{"formula": "nickel thermal ALD on the Ni(111) surface by alternating Ni(CO)4 and N2H4 pulses", "case": "doses: 10 Pa for 2 s then 100 Pa for 10 s, with 5 s purges", "xc": "a mean-field microkinetic model on rev-vdW-DF2 (worse than guessing on published processes)", "remark": "this model missed its lab check; may miss an oxide, with no Hubbard U; the model has no sink for the precursor's carbon, so any that stays limits growth; saturation is unsure, as dense layers rebuild the surface; unlimited, CVD-like growth from an endless supply of gas, with solid C favoured", "net areal density of Ni atoms added per cycle at 300 °C [atoms/nm²]": 120000}
{"formula": "amorphous Ga2O3", "case": "O atom (bonded to 3 Ga; 3.21 Å from the defect) at an O vacancy (charge +2; the missing O was bonded to 2 Ga; nearest metals Ga at 2.5 Å, Ga at 2.9 Å, Ga at 3.2 Å, Ga at 3.4 Å and Ga at 3.6 Å)", "xc": "LAK on r²SCAN geometries", "remark": "such values missed their lab check; a learned potential made the glass; includes a lasting rearrangement of the glass", "electric quadrupole coupling constant C_Q of the O-17 nucleus [MHz]": 3.84}
{"formula": "bare (111)-oriented gold surface", "case": "ordered monolayer of the carboxylic acid C8H8O2 (R-COOH → RCOO* + ½ H2, R = benzyl), packing density 3.43 molecules/nm², 1 per supercell", "xc": "rev-vdW-DF2", "remark": "without the herringbone reconstruction", "avg. no. of bonds to substrate [per molecule]": 2, "average distance from the adsorbate's O to the surface Au atoms it is bonded to [Å]": 2.24}
{"formula": "wurtzite GaN", "case": "Be_i-Be_Ga pair, charge +1, Cs symmetry, local vibrational mode: the 2nd highest of 10", "xc": "r²SCAN", "harmonic vibrational wavenumber [1/cm]": 812, "harmonic LVM frequency for ¹⁵N instead of ¹⁴N at one nitrogen located 1.68 Å from the defect beryllium [1/cm]": 803}
{"formula": "reaction Ni(CH2CHCH2)(Cp)* → Ni(CH2CHCH2)* + (Cp)* on Ni/Si-terminated NiSi(111) precovered with 4.3 I per nm²", "case": "1.16 nm² of surface per periodic cell", "xc": "rev-vdW-DF2", "remark": "the layer rearranges into a higher form than its reference, and a lower one may exist; DFT didn't follow the whole path", "TS Ni···C distance (bond cleavage) [Å]": 2.02, "absolute value of the transition-state imaginary frequency, frozen slab [1/cm]": 43, "q_Bader(ads) at the TS [e]": -0.53, "ZPE correction to E_a,fwd [eV]": -0.07}
{"formula": "monoclinic HfO2", "sg": "P21/c", "case": "Nb on Hf's site next to Si on Hf's site, charge 0, spin 1/2, about C1 symmetry", "xc": "DD-PBE0 on HSE06 geometries", "spin population summed over all Hf atoms [electrons]": 0.04, "spin population summed over all Nb atoms [electrons]": 0.76, "spin population summed over all O atoms [electrons]": 0.19, "spin population summed over all Si atoms [electrons]": 0.00}
{"formula": "bare GaAs(110)", "case": "intact adsorbed Zr(NMe2)4, coverage 0.74 per nm²", "xc": "r²SCAN on r²SCAN+rVV10 geometries", "change in the vacuum energy level from the adsorbate-free to the adsorbate-covered surface [eV]": -1.34}
{"formula": "bare Ir(111)", "case": "ordered monolayer of the phosphonic acid C10H6F17O3P (R-PO(OH)2 → RPO3H* + ½ H2, R = 1H,1H,2H,2H-perfluorodecyl), 3.14 molecules per nm², 2 per cell", "xc": "BEEF-vdW on rev-vdW-DF2 geometries", "remark": "not checked against measurements; a thicker slab probably binds a little more strongly", "grafting energy per molecule from the vapour onto the ungrafted surface (favourable when negative) [eV]": -1.48}